Simulation summary

Formula  Case  Functional  Remark  Bader effective charge of the Al being attacked [e]  Leaving O Bader charge [e]  Bader charge of the nitrogen from the molecule [e]  net Bader charge on the transferring H [e]
Al2SiO5 (amorphous)  reaction Al-O + NH3 → Al-NH2 + H-O of one molecule with one Al-O bond, at a 1.8 Å Al–O bond taken as representative, attacked Al coordinated to 4 O, leaving O to 1 Si and 2 Al at angles of 92° and 138° to the bond, FS  r2SCAN+rVV10  a learned potential made the glass; other bonds change too  2.48  -1.54  -1.65  0.66